First-principles data

InScO3 (space group R3c), (11-20) surface, 5.5 Å film by DFT (r2SCAN) -> surface energy γ 1.52 J/m2
IrO₂(100) slab (space group #136), t_film = 9.1 Å by DFT (PBE) -> vacuum work function 6.26 eV
BiMn(101̄0) slab (space group #194), t_film = 7.3 Å by DFT (r2SCAN) (remark: doubtful: it includes the strain energy of another functional's geometry) -> surface energy γ 0.60 J/m2
ScLuSi₂O₇ (space group #5) by DFT (PBEsol) -> atomic volume 11.9 Å^3/atom
GaAl2P3 (space group Cc), (010) surface, 5.8 Å film by optB88-vdW -> VBM depth below vacuum 5.54 eV
Ca₄SrS₅(112̄0) slab (space group #166), t_film = 8.1 Å by optB88-vdW -> E_vac − E_CBM 2.00 eV
BiSbSeTe₂ (space group #11), isolated sheet, 1 layer thick by SCAN -> VBM depth below vacuum 5.23 eV
BiBr₃ (space group #162), isolated sheet, 2-layer-thick film by vdW-DF-cx -> VBM depth below vacuum 7.17 eV
cubic SrSi₂, substitutional Ni on the Si site (NiSi), on 1 of 16 sublattice sites by MACE-MPA-0+D3(BJ) (machine-learned potential) -> substitution energy E_sub -0.68 eV
InTl (space group #74) by DFT (PBE) -> formation energy per atom 0.02 eV atom⁻¹
Hf₃C₂N (space group #139), neutral C on the N site (CN), 30-atom supercell by optB88-vdW -> density of states N(E) averaged over approximately EF ± 0.4 eV 0.181 states/eV per atom
ZrHfO₄(010) slab (space group #7), t_film = 15.1 Å by SevenNet-0 (machine-learned potential) -> surface energy γ 1.49 J/m2
CoPdGe2 (space group Pmn21) by PET-OMat-S (machine-learned potential) -> atomic volume 14.9 Å^3/atom
chalcopyrite BeSiAs₂(110) slab (space group #122), t_film = 15.1 Å by DFT (r2SCAN) -> surface energy γ 1.00 J/m2
ScYLa₂Be₄O₁₀ (space group #1) by DFT (PBEsol) (remark: doubtful) -> directionally averaged hole effective mass (harmonic mean) 1.363 m_e
OsRuAl4 (space group C2/m), (110) surface, 5.9 Å film by DFT (PBEsol) -> average nearest-neighbor distance 2.514 angstrom, film thickness (nucleus to nucleus) 4.829 angstrom, closest atom–atom distance 2.483 angstrom